[r2SCAN+rVV10] hydroxylated α-quartz SiO2(0001) surface with a geminal silanol density of 9.7 OH/nm², etch step (*O)2Si(OH)2 + HF(g) → (*O)2SiF(OH) + H2O(g) (HF replacing OH, with a neighbouring group of the surface as the proton's relay), 1.44 nm² cell: Bader charge of the reacting Si atom at the transition state = 3.35 e, Bader charge of the reacting F atom at the transition state = -0.81 e
[r2SCAN+rVV10] β-Si3N4(0001) surface with 6.0 NH2 and 6.0 NH groups per nm², etch step (*N)2(*NH)SiF + HF(g) → (*N)2SiF2···*NH2 (HF adding across the Si-N back bond (to *NH)), 1.50 nm² cell: Bader charge of the reacting Si atom at the transition state = 3.25 e, Bader charge of the reacting N atom at the transition state = -1.84 e, Bader charge of the reacting F atom at the transition state = -0.83 e, Bader charge of the reacting H atom at the transition state = 0.52 e